First-principles data

We ran DFT (r2SCAN) on a vanadium substitutional on In in zinc-blende InAs (neutral, 2 unpaired electrons) (remark: the host's gap nearly or wholly closes in this functional) and found that its V self-force constant (same in all directions) is 10.1 eV/Å².